Q: What does DFT (PBEsol) give for D022-TiGa3 (space group I4/mmm, no. 139)?
A: The DOS within ~0.2 eV of EF is 0.361 states/eV per atom.

Q: What does DFT (r2SCAN) give for Ti2TaPd3Ge3 (space group Amm2, no. 38) (-1.5% biaxial strain in the (100) plane)?
A: The DOS within ~0.2 eV of EF is 0.444 states/eV per atom, the energy difference ΔE with respect to the unstrained lattice is 6.131 meV/atom and the average in-plane normal stress (+ tensile, − compressive) is -4.218 GPa.

Q: What does DFT (LDA) give for MnFe (space group Pm-3m, no. 221)?
A: The DOS within ~0.2 eV of EF is 1.179 states/eV per atom, the Fermi velocity averaged over the Fermi surface is 3.020 10⁵ m/s, the spin polarization P close to the Fermi level is 51.90 %, the Hill shear modulus is 115.6 GPa, the polycrystalline Young's modulus (Hill) is 306.0 GPa and the elastic constant C11 is 368.4 GPa.

Q: What does DFT (LDA) give for CrFeCoSi (space group F-43m, no. 216)?
A: The DOS within ~0.2 eV of EF is 1.005 states/eV per atom, the Fermi velocity averaged over the Fermi surface is 1.585 10⁵ m/s, the spin polarization P close to the Fermi level is -31.62 % and the max. atomic spin moment ms is 1.710 Bohr magnetons.

Task: estimate the DFT (PBEsol) result for RuCuAl (space group Fmmm, no. 69).
Answer: DOS within ~0.2 eV of EF 0.590 states/eV per atom

Q: What does PW91 give for Co2Ag (space group I4/mcm, no. 140)?
A: The DOS within ~0.2 eV of EF is 0.881 states/eV per atom, the spin polarization P close to the Fermi level is -63.99 % and the max. atomic spin moment ms is 1.741 Bohr magnetons.

Q: What does WC give for In (space group I-43d) (-2% biaxial strain in the (001) plane) (remark: doubtful: the k-mesh, or the interpolation on it, may be too coarse)?
A: The DOS within ~0.2 eV of EF is 0.510 states/eV per atom.

Q: What does r2SCAN+D3(BJ) give for Hg2O (space group Pn-3m) (at 2 GPa) (remark: doubtful)?
A: The DOS within ~0.2 eV of EF is 0.225 states/eV per atom.

Task: estimate the DFT (PBE) result for TiCrTe2 (space group P-3m1, no. 164) (remark: doubtful).
Answer: DOS within ~0.2 eV of EF 0.598 states/eV per atom

Task: estimate the rVV10 result for SiSI2 (space group C2/m, no. 12).
Answer: DOS within ~0.2 eV of EF 0.440 states/eV per atom

Task: estimate the DFT (LDA) result for isoferroplatinum (Pt3Fe) (remark: not the ground state).
Answer: DOS within ~0.2 eV of EF 1.254 states/eV per atom, Fermi velocity averaged over the Fermi surface 2.755 10⁵ m/s, spin polarization P close to the Fermi level -38.04 % and max. atomic spin moment ms 3.106 Bohr magnetons
Experimentally, it has an ordered moment of 3.3 μB (for Fe).

Task: estimate the DFT (r2SCAN) result for ZrWN (space group Cm, no. 8).
Answer: DOS within ~0.2 eV of EF 0.320 states/eV per atom